Calculated properties

Fr4BiAsP4 (No. 42) | r²SCAN | hole conductivity effective mass (directional harmonic mean): 0.741 m_e
RbMgAuSe2 (No. 13) | r²SCAN (remark: doubtful) | hole conductivity effective mass (directional harmonic mean): 0.600 m_e
potassium orthovanadate (K3VO4) (No. 44) | PBEsol | hole conductivity effective mass (directional harmonic mean): 2.815 m_e
Sn2HgO2Cl2 (C2/m) | PBEsol | hole conductivity effective mass (directional harmonic mean): 1.072 m_e | GH: 11.49 GPa | Young's modulus E in the Hill approximation: 29.65 GPa | highest zone-center phonon frequency of the computed cell: 504.6 cm^-1 | Poisson's ratio (Voigt–Reuss–Hill average): 0.290 | polycrystalline longitudinal sound velocity: 2.537 km/s
NaAlP2Se3S3 (No. 1) | rVV10 | hole conductivity effective mass (directional harmonic mean): 1.095 m_e | GH: 15.14 GPa | Young's modulus E in the Hill approximation: 38.50 GPa | highest zone-center phonon frequency of the computed cell: 506.1 cm^-1 | formation energy referenced to the C2 phases of NaAlP2Se6 and NaAlP2S6: 5.852 meV per atom | Poisson's ratio (Voigt–Reuss–Hill average): 0.272
AlIn3S2Se4 (P1) | PBEsol | hole conductivity effective mass (directional harmonic mean): 0.473 m_e | GH: 14.67 GPa | Young's modulus E in the Hill approximation: 36.65 GPa | highest zone-center phonon frequency of the computed cell: 468.4 cm^-1 | formation energy referenced to the Cc phases of Al2SSe2 and In2SSe2: 2.640 meV per atom | Poisson's ratio (Voigt–Reuss–Hill average): 0.249
Cd2MgS2Te (No. 156) | r²SCAN | hole conductivity effective mass (directional harmonic mean): 0.318 m_e
RbTlSb2S4 (No. 5) | SG4 | hole conductivity effective mass (directional harmonic mean): 0.582 m_e
Ba4Zr3O10 (I4/mmm) | mTASK (remark: doubtful) | hole conductivity effective mass (directional harmonic mean): 1.577 m_e
Mg2ZnI6 (No. 12) | rVV10 (remark: doubtful) | hole conductivity effective mass (directional harmonic mean): 1.055 m_e
B2CSe (No. 122) | mTASK | hole conductivity effective mass (directional harmonic mean): 0.304 m_e
Hf4TiS6Se4 (P3m1) | r²SCAN+D3(BJ) | hole conductivity effective mass (directional harmonic mean): 0.225 m_e
Ag2WSe4 (I-42m) | LDA | hole conductivity effective mass (directional harmonic mean): 0.637 m_e
CdZrSeO6 (No. 149) | HLE16 (remark: doubtful) | hole conductivity effective mass (directional harmonic mean): 3.795 m_e
Ge3Si5C8 (No. 156) | r²SCAN | hole conductivity effective mass (directional harmonic mean): 0.564 m_e
RbK4F5 (No. 12) | PBEsol (remark: doubtful) | hole conductivity effective mass (directional harmonic mean): 2.697 m_e
K2MnCl5Br (I4mm) | r²SCAN (remark: doubtful) | hole conductivity effective mass (directional harmonic mean): 1.207 m_e
Cs2Li4PSb (Pmm2) | r²SCAN | hole conductivity effective mass (directional harmonic mean): 0.429 m_e
FrFeF6 (No. 166) | r²SCAN (remark: doubtful: two programs disagree under PBEsol) | hole conductivity effective mass (directional harmonic mean): 5.968 m_e | highest spin moment of any atom: 2.412 μB
Pb2AlNbO6 (No. 123) | PBEsol | hole conductivity effective mass (directional harmonic mean): 0.440 m_e | GH: 105.2 GPa | Young's modulus E in the Hill approximation: 265.4 GPa | elastic modulus C11: 341.4 GPa | elastic modulus C12: 112.4 GPa
Cs2ThSnS4 (No. 10) | MGGAC (remark: doubtful) | hole conductivity effective mass (directional harmonic mean): 0.516 m_e
Al4PAsSb2 (No. 160) | LDA | hole conductivity effective mass (directional harmonic mean): 0.234 m_e
Cs2AuAs (No. 63) | PBEsol | hole conductivity effective mass (directional harmonic mean): 0.806 m_e | GH: 6.06 GPa | Young's modulus E in the Hill approximation: 16.31 GPa | Poisson's ratio (Voigt–Reuss–Hill average): 0.346 | polycrystalline longitudinal sound velocity: 2.009 km/s
Ca3CdO4 (No. 221) | vdW-DF | hole conductivity effective mass (directional harmonic mean): 0.959 m_e | GH: 69.19 GPa | Young's modulus E in the Hill approximation: 170.6 GPa | highest zone-center phonon frequency of the computed cell: 378.1 cm^-1 | formation energy referenced to the Fm-3m phases of CaO and CdO: -14.92 meV per atom | Poisson's ratio (Voigt–Reuss–Hill average): 0.233